crystal & symmetry & functional & interband part of Im ε(ω) at a photon energy of 0.5 eV & interband part of Im ε(ω) at a photon energy of 0.75 eV & interband part of Im ε(ω) at a photon energy of 1 eV & interband part of Im ε(ω) at a photon energy of 1.25 eV & interband part of Im ε(ω) at a photon energy of 1.5 eV & interband part of Im ε(ω) at a photon energy of 2 eV \\
\hline
YIrBi & P-62m & r²SCAN & 60 & 21 & 15 & 19 & 23 & 13 \\